1. Nb2CSTe (space group P3m1), sheet, 2 layers: rVV10 (remark: doubtful) work function Φ 5.97 eV
2. Pt₄Pd₅Zn₄ (space group I4/m): r2SCAN cell parameter a 9.674 angstrom, c-axis lattice parameter 4.020 angstrom, mass density 13.89 g/cm³, ⟨dNN⟩ 2.598 angstrom, minimum distance between any two atoms 2.575 angstrom
3. TaIrSi (space group Pnma), (001) facet, 7.3 Å thick film: r2SCAN ⟨dNN⟩ 2.469 angstrom, vertical distance between the film's topmost and bottommost nuclei 5.762 angstrom, minimum distance between any two atoms 2.348 angstrom
4. NaYTl₂Cl₆ (space group R-3), (11-20) facet, 3.8 Å thick film: PBEsol IP 6.24 eV
5. TiNi₂Sn (space group Fm-3m), tin-site silicon, 1 out of 8: r2SCAN+SOC substitution energy -1.01 eV
6. Ag₂Al₃ (space group R-3m), (0001) facet, 10.8 Å thick film: HSE06 calculated band gap 0.00 eV
7. Cd₄Zn₂STe₅ (space group P1): DD-RSH-CAM calculated largest Eg near the Fermi energy 1.746 eV, calculated HOMO-LUMO energy gap ΔEHL 1.746 eV
8. ScPdGa (space group Pnma), (001) facet, 15.0 Å thick film: MACE-MPA-0 (machine-learned potential) surface energy γ 1.48 J/m2
9. LiMnF₄ (space group P2₁/c), (010) facet, 9.3 Å thick film: r2SCAN surface energy γ 0.47 J/m2
10. CaPdPtGe2 (space group I-4m2), Ni substituting for Pd, 1 in 5: PBEsol DOS within ~0.4 eV of EF 0.513 states/eV per atom
11. PdAgO₂ (space group C2/m): MACE-MPA-0 (machine-learned potential) formation energy from the elements -0.39 eV atom⁻¹
12. CaAg₂Sn (space group Pmmn), (001) facet, 10.6 Å thick film: PET-OMat-S (machine-learned potential) surface energy γ 0.50 J/m2
13. H₆AsNO₄ (space group I-42d), arsenic-site tungsten, 1 out of 4: TASK (remark: doubtful: a missing or small moment may come from starting with too little spin, or none) net spin magnetisation per cell 0.019 Bohr magnetons
14. ordered HfS₀.₅Se₁.₅ (space group P3m1), neutral selenium vacancy (site 2 of 3), 24-atom simulation cell, with respect to the elemental phases: LDA (remark: doubtful: it includes the strain energy of another functional's geometry) formation energy 3.81 eV
15. La₅YSb₆ (space group C2/m), (010) facet, 6.8 Å thick film: r2SCAN+SOC (remark: doubtful: it includes the strain energy of another functional's geometry) surface energy γ 1.07 J/m2
16. SrMgPdSi₂ (space group I-4m2), (100) facet, 8.5 Å thick film: SevenNet-0 (machine-learned potential) surface energy γ 0.70 J/m2
17. cubic TiS2 (space group Fd-3m), Hf substituting for Ti, 1 in 16: HSE06 calculated largest Eg near the Fermi energy 0.307 eV, calculated HOMO-LUMO energy gap ΔEHL 0.307 eV; vs lab value: undoped TiS2 (C6, P-3m1): optical gap = 0.7 eV (298 K, Ti1+xS2, x near 0)
18. Ba₂AuInO₄ (space group P4/mmm): DD-r2SCANH calculated largest Eg near the Fermi energy 3.480 eV, calculated HOMO-LUMO energy gap ΔEHL 3.480 eV
19. orthorhombic gadolinium fluoride, (010) facet, 10.4 Å thick film: r2SCAN surface energy γ 0.66 J/m2
20. BaIrIn₄ (space group Pmma), indium-site lead (next to 2 Ir), 1 out of 16: mBEEF (remark: doubtful: it includes the strain energy of another functional's geometry) substitution energy 0.67 eV
21. MgNi₃ (space group P-4m2): HSE06 formation energy from the elements 0.02 eV atom⁻¹
22. Ga₃AlBAs₅ (space group Cm), gallium-site iron (site 2 of 3), 1 out of 15: HSE06+SOC net spin magnetisation per cell 3.026 Bohr magnetons, maximum site-projected spin moment 3.318 Bohr magnetons, largest magnitude of the atomic orbital moment μL 0.147 Bohr magnetons
23. rock-salt cadmium selenide, cadmium-site copper, 1 out of 16: r2SCAN cell parameter a 5.672 angstrom, doped-site bond distance d_avg, averaged over the 6 nearest neighbours 2.715 angstrom, volume change per atom -0.706 %
24. Ta₂Nb₂W₇Mo (space group P3m1): HSE06 DOS within ~0.4 eV of EF 0.395 states/eV per atom